Simulation summary

Within r2SCAN, RhCo5Zr6 (#65) is found to have a site-projected magnetic moment of Rh of 0.27 Bohr magnetons.
VMg3K4F12 (#229) was studied in r²SCAN+U, where its site-projected magnetic moment of V equals 2.26 Bohr magnetons.
Within r2SCAN, CsPd(SO4)2 (P-1) is found to have a site-projected magnetic moment of Pd of 0.37 Bohr magnetons.
FeTiGe (#62) was studied in r2SCAN, where its site-projected magnetic moment of Ti equals -0.27 Bohr magnetons and its site-projected magnetic moment of Fe equals 2.49 Bohr magnetons.
Within r2SCAN, MoFe2Ni (I-4m2) is found to have a site-projected magnetic moment of Mo of -0.67 Bohr magnetons.
RhNi5Co2 (#55) was studied in r2SCAN, where its site-projected magnetic moment of Co equals 2.09 Bohr magnetons and its site-projected magnetic moment of Rh equals 0.86 Bohr magnetons.
Within r²SCAN+rVV10, PuPbAg2Br8 (#2) is found to have a site-projected magnetic moment of Pu of 4.09 Bohr magnetons.
Within r2SCAN, Ti2CrNa3S6 (#12) is found to have a site-projected magnetic moment of Cr of 2.64 Bohr magnetons and a site-projected magnetic moment of Ti of -0.72 Bohr magnetons.
Within r2SCAN, IrCo2V (#123) is found to have a site-projected magnetic moment of V of -0.99 Bohr magnetons, a site-projected magnetic moment of Co of 1.40 Bohr magnetons and a site-projected magnetic moment of Ir of 0.23 Bohr magnetons.
V2MnFe (Fm-3m) was studied in r2SCAN, where its site-projected magnetic moment of V equals -1.86 Bohr magnetons, its site-projected magnetic moment of Mn equals 2.89 Bohr magnetons and its site-projected magnetic moment of Fe equals 2.70 Bohr magnetons.
Within r²SCAN+U, CoCuNaO4 (#10) is found to have a site-projected magnetic moment of Cu of 0.53 Bohr magnetons and a site-projected magnetic moment of Co of -0.04 Bohr magnetons.
Within r²SCAN+U, HfCoNa2F8 (#65) is found to have a site-projected magnetic moment of Co of 2.56 Bohr magnetons.
CeLiCs2I6 (#225) was studied in r²SCAN+U, where its site-projected magnetic moment of Ce equals 1.03 Bohr magnetons.
Within r2SCAN, Co2MnV (#225) is found to have a site-projected magnetic moment of V of -0.23 Bohr magnetons, a site-projected magnetic moment of Mn of 3.36 Bohr magnetons and a site-projected magnetic moment of Co of 1.51 Bohr magnetons.
Within r2SCAN, Sc3Ga (P63/mmc) is found to have a site-projected magnetic moment of Sc of 0.44 Bohr magnetons and a site-projected magnetic moment of Ga of -0.10 Bohr magnetons.
Co4Ni5 (I4/m) was studied in r2SCAN, where its site-projected magnetic moment of Co equals 2.01 Bohr magnetons.
Within r2SCAN, NaNpO5C (#31) is found to have a site-projected magnetic moment of Np of 1.56 Bohr magnetons.
Within r2SCAN, CrMo5 (#65) is found to have a site-projected magnetic moment of Cr of 1.13 Bohr magnetons.
AuPuP2O8 (#12) was studied in r2SCAN, where its site-projected magnetic moment of Au equals -0.29 Bohr magnetons and its site-projected magnetic moment of Pu equals 3.51 Bohr magnetons.
Within r²SCAN+U, PuBe2RbCl8 (#148) is found to have a site-projected magnetic moment of Pu of 4.74 Bohr magnetons.
Within r²SCAN+U, NpCs2O2Br4 (#12) is found to have a site-projected magnetic moment of Np of 0.84 Bohr magnetons and a site-projected magnetic moment of O of -0.04 Bohr magnetons.
Within r²SCAN+U, Sr2VO9As2 (#9) is found to have a site-projected magnetic moment of V of 0.74 Bohr magnetons.
W2O5 (Cmmm) was studied in r²SCAN+U, where its site-projected magnetic moment of W equals 0.52 Bohr magnetons.
Within r²SCAN+rVV10, Np3ScK4S8 (#166) is found to have a site-projected magnetic moment of Sc of 0.06 Bohr magnetons and a site-projected magnetic moment of Np of 3.62 Bohr magnetons.